Simulation summary

1. titanium indium nitride (Ti2In2N) in R-3m, no. 166, (10-11)-oriented surface, 5.4 Å thick layer: GGA-PBEsol density of states within about 0.2 eV of the Fermi level 1.000 states/eV per atom
2. tantalum molybdenum nitride (Ta2MoN3) in P-62m, no. 189: DFT-LDA density of states within about 0.2 eV of the Fermi level 0.668 states/eV per atom
3. calcium zirconium nitride (CaZr5N6) in C2/m, no. 12, (010)-oriented surface, 4.9 Å thick layer: DFT-LDA (remark: doubtful) density of states within about 0.2 eV of the Fermi level 0.413 states/eV per atom
4. Y3PtIn5 in P-62m, (10-10) surface, 19.2 Å film: HSE density of states within about 0.2 eV of the Fermi level 0.351 states/eV per atom
5. Fe-Pd-Ni compound Fe4Pd4Ni5 in I4/m, no. 87, (100)-oriented surface, 14.0 Å thick layer: AM05 density of states within about 0.2 eV of the Fermi level 0.848 states/eV per atom, spin polarisation near the Fermi level -67.83 %, largest spin moment on one atom 3.174 μB
6. Y-Pd-Ag compound Y4Pd2Ag in R-3m, no. 166: BEEF-vdW density of states within about 0.2 eV of the Fermi level 0.817 states/eV per atom
7. L12 Pt3Ti(311) slab in Pm-3m, no. 221, 4.7 Å thick layer: r²SCAN density of states within about 0.2 eV of the Fermi level 0.585 states/eV per atom
8. Hf-Co-Pd compound Hf6CoPd2 in Amm2, no. 38, (010)-oriented surface, 20.6 Å thick layer: GGA-PBEsol density of states within about 0.2 eV of the Fermi level 0.955 states/eV per atom
9. Zr-Pd-In compound Zr3Pd2In in P4/mmm, no. 123, (110)-oriented surface, 4.4 Å thick layer: r²SCAN density of states within about 0.2 eV of the Fermi level 1.337 states/eV per atom
10. fluorite-type Al2Pt(311) slab, 3.6 Å thick layer: HSE density of states within about 0.2 eV of the Fermi level 0.590 states/eV per atom
11. strontium ruthenium rhodium phosphide (SrRuRhP2) in I-4m2, no. 119, (100)-oriented surface, 3.9 Å thick layer: r²SCAN (remark: doubtful) density of states within about 0.2 eV of the Fermi level 0.607 states/eV per atom
12. yttrium ruthenium germanide (YRu2Ge2) in I4/mmm, no. 139, (100)-oriented surface, 8.4 Å thick layer: r²SCAN density of states within about 0.2 eV of the Fermi level 0.782 states/eV per atom
13. Sr-Ca-Au-Ag compound SrCaAuAg, (110)-cut slab, ≈8 Å thick, Ag → Cu substitution at the outermost Ag sites: HSE density of states within about 0.2 eV of the Fermi level 0.554 states/eV per atom
14. Co-Pt-Ni compound Co2Pt2Ni5 in C2/m, no. 12: r²SCAN density of states within about 0.2 eV of the Fermi level 0.944 states/eV per atom, spin polarisation near the Fermi level -72.93 %, largest spin moment on one atom 2.093 μB
15. V-Al compound V5Al3 in I-4m2, no. 119: WC density of states within about 0.2 eV of the Fermi level 0.723 states/eV per atom
16. chromium boride (CrB4) in Pnnm, no. 58, (001)-oriented surface, 4.2 Å thick layer: r²SCAN density of states within about 0.2 eV of the Fermi level 0.216 states/eV per atom, spin polarisation near the Fermi level -16.37 %
17. Y-Ru-Cu compound Y4RuCu3 in P4/mmm, no. 123, (110)-oriented surface, 12.0 Å thick layer: r2SCAN+SOC density of states within about 0.2 eV of the Fermi level 0.823 states/eV per atom
18. Hf-Ag-Zn compound HfAg4Zn5 in P4/mmm, no. 123, (110)-oriented surface, 8.7 Å thick layer: r2SCAN+D3(BJ)-ATM (remark: doubtful) density of states within about 0.2 eV of the Fermi level 0.452 states/eV per atom
19. Mn-Fe-Co compound MnFe3Co in Imm2, no. 44: DFT-LDA (remark: doubtful) density of states within about 0.2 eV of the Fermi level 1.463 states/eV per atom, spin polarisation near the Fermi level -10.10 %, largest spin moment on one atom 1.044 μB
20. barium tin copper selenide (BaSnCuSe3) in P21/m, no. 11, (001)-oriented surface, 8.6 Å thick layer: v2-sregTM density of states within about 0.2 eV of the Fermi level 0.601 states/eV per atom
21. Mo-Ru-Al compound MoRuAl4 in Cmmm, no. 65, (010)-oriented surface, 4.2 Å thick layer: GGA-PBEsol density of states within about 0.2 eV of the Fermi level 0.165 states/eV per atom
22. Mo-Co compound MoCo2, (001)-cut slab, ~8 Å slab cut parallel to {0001} of the hexagonal parent structure, with Ni occupying the outermost Co sites: HSE density of states within about 0.2 eV of the Fermi level 0.384 states/eV per atom, spin polarisation near the Fermi level -9.92 %, largest spin moment on one atom 1.756 μB
23. copper silicide (Cu2Si) in P-62m, no. 189, (10-10)-oriented surface, 21.9 Å thick layer: DFT-LDA density of states within about 0.2 eV of the Fermi level 0.271 states/eV per atom
24. ordered InP0.6As0.4(11-20) slab in R-3m, no. 166, 5.8 Å thick layer: DFT-LDA density of states within about 0.2 eV of the Fermi level 0.497 states/eV per atom